DFT results

[DFT (r2SCAN)] (012)-oriented V2Cu surface (P21/m): surface energy = 2.49 J/m²
[r²SCAN+rVV10] KBiTe2 (R-3m): elongation of the equilibrium shape = 1.07, flatness of the equilibrium shape = 1, mean surface energy of the equilibrium shape = 0.32 J/m², formation energy of a 5 nm particle = -0.627 eV per atom
[DFT (r2SCAN)] Sc2TiO5 (Cmc21): formation energy = -3.66 eV per atom
[DD-r²SCANH with spin-orbit coupling] Cu2GaBSe4 (I-4): calculated band gap = 2.07 eV